First-principles data

Q: What does PBEsol on HSE06 geometries give for the (V_Zn–In_Zn) defect complex in ZnO (charge 0, spin 1/2, about C1 symmetry, nucleus: Zn with 4 O at 1.94 to 2.00 Å, 2.0 Å from the atom with the most spin)?
A: The ⁶⁷Zn electric quadrupole coupling e²qQ/h is 11.5 MHz and the net unpaired spin inside the atomic Voronoi polyhedron is 0.013 electrons.

Task: estimate the DD-PBE0 on HSE06 geometries result for V_In in InGaZnO4 in #10 (Ga and Zn ordered in rows, charge 0, spin 1/2, on the In site with 6 O at a mean 2.19 Å, about C1 symmetry, nucleus: Zn with 5 O at 1.92 to 2.22 Å, 2.99 Å from the atom with the most spin) (remark: the state is in doubt).
Answer: ⁶⁷Zn electric quadrupole coupling e²qQ/h 23.5 MHz and net unpaired spin inside the atomic Voronoi polyhedron 0.001 electrons